Simulation summary

formula & system & theory & remark & Cd 3d core-level binding energy shift from the defect-free crystal [eV] \\
\hline
CdTe & Br at the Te position ($\mathrm{Br_{Te}}$), charge +1, atom: Cd with 3 Te at 2.80 Å and 1 Br at 3.02 Å, 3.0 Å from the defect & PBEsol ΔSCF on r²SCAN geometries & such values missed their lab check, which had only other elements & 0.50 \\